[PET-MAD-S 1.6 (machine-learned potential)] TiAg3 (space group P4/nmm): lowest zone-centre optic mode frequency (negative when imaginary) = 50.40 1/cm
[DFT (PBEsol)] K2NbBr2I4 (space group I4/mmm): lowest zone-centre optic mode frequency (negative when imaginary) = -26.67 1/cm
[EAM (force field)] Fe2Pd8Pt (space group C2/m, No. 12): lowest zone-centre optic mode frequency (negative when imaginary) = 88.55 1/cm
[PET-OMat-S (machine-learned potential)] Ni5In2Bi (space group I4/mmm): lowest zone-centre optic mode frequency (negative when imaginary) = -68.65 1/cm
[MACE-MPA-0 (machine-learned potential)] GeIr2Ni2Si (space group P4/mmm, No. 123): lowest zone-centre optic mode frequency (negative when imaginary) = 50.36 1/cm
[MACE-MPA-0 (machine-learned potential)] CN4V5 (space group R-3m, No. 166): lowest zone-centre optic mode frequency (negative when imaginary) = 35.39 1/cm
[DFT (PBEsol)] Cs3KAg2Sb2 (space group Pm): lowest zone-centre optic mode frequency (negative when imaginary) = 36.29 1/cm
[rev-vdW-DF2] Se6Sn2Zr (space group P-3m1, No. 164): lowest zone-centre optic mode frequency (negative when imaginary) = 20.72 1/cm
[PET-OMat-S (machine-learned potential)] CsNa2P (space group Pmmn, No. 59): lowest zone-centre optic mode frequency (negative when imaginary) = 39.14 1/cm
[PET-OMat-S (machine-learned potential)] BaCdGa2Pt (space group I-4m2, No. 119): lowest zone-centre optic mode frequency (negative when imaginary) = 22.66 1/cm
[PET-OMat-S (machine-learned potential)] LiRuC2O6 (space group R-3): lowest zone-centre optic mode frequency (negative when imaginary) = 218.9 1/cm
[r2SCAN+D3(BJ)] C2H9N4Te4P (space group Cc), at 2.5 GPa: lowest zone-centre optic mode frequency (negative when imaginary) = 16.53 1/cm
[DFT (PBEsol)] Ti3MnFe2 (space group P4/mmm): lowest zone-centre optic mode frequency (negative when imaginary) = 113.5 1/cm
[MACE-MPA-0 (machine-learned potential)] O4PtZn2 (space group Cmmm, No. 65): lowest zone-centre optic mode frequency (negative when imaginary) = 43.58 1/cm
[DFT (PBEsol)] Ag4Pt (space group R-3m): lowest zone-centre optic mode frequency (negative when imaginary) = 40.47 1/cm
[DFT (PBEsol)] Co4PdCu (space group P-6): lowest zone-centre optic mode frequency (negative when imaginary) = 141.7 1/cm